Computed values

## NbW4Mo intermetallic (C2/m, no. 12), under an applied pressure of 2 GPa
GGA-PBEsol results
N(E) within ~0.2 eV of EF: 0.404 states/eV per atom

## AlTiZnGa intermetallic (Pmmm, no. 47)
GGA-PBEsol results
volume per atom: 15 Å^3/atom

## BaMn2BiAs (barium manganese bismuth arsenide) (I4mm, no. 107)
r²SCAN results
remark: not the ground state; doubtful: it relaxed to a cell whose proportions differ from the given one's by over 8%
single-crystal elastic constant C13: 30.19 GPa
single-crystal elastic constant C33: 49.99 GPa
single-crystal elastic constant C44: 18.62 GPa
largest atomic spin magnetic moment: 4.318 Bohr magnetons
νH: 0.286
longitudinal sound speed in the polycrystalline material: 3.152 km/s

## Cs3K3Br2ClI3 (Cm, no. 8)
GGA-PBEsol results
transverse sound velocity vt of the polycrystalline aggregate: 1.311 km/s
Debye temperature from elastic wave velocities: 123.7 K

## Zr2IrNi3 intermetallic (R-3m, no. 166)
GGA-PBEsol results
single-crystal elastic constant C33: 337.3 GPa
single-crystal elastic constant C44: 99.73 GPa
νH: 0.303
longitudinal sound speed in the polycrystalline material: 5.595 km/s
transverse sound velocity vt of the polycrystalline aggregate: 2.976 km/s
Debye temperature from elastic wave velocities: 408.4 K

## Sn2Te2Se (C2/m)
r2SCAN+rVV10 results
volume per atom: 30 Å^3/atom

## Mg4SSe2Te (R3m)
GGA-PBEsol results
single-crystal elastic constant C13: 31.08 GPa
single-crystal elastic constant C33: 76.20 GPa
single-crystal elastic constant C44: 11.67 GPa
νH: 0.357
longitudinal sound speed in the polycrystalline material: 4.499 km/s
transverse sound velocity vt of the polycrystalline aggregate: 2.122 km/s

## Sb3GaSe3STe2 (Cm, no. 8)
r2SCAN+D3(BJ) results
remark: doubtful
total (electronic + ionic) dielectric constant: 53